First-principles data

Si(CH3)2 adsorbed on Pt(111) / rev-vdW-DF2 / d(Si_ads–Pt_surf), shortest 2.35 Å / C–H bond length in the adsorbate 1.10 Å / C–Si bond length in the adsorbate 1.88 Å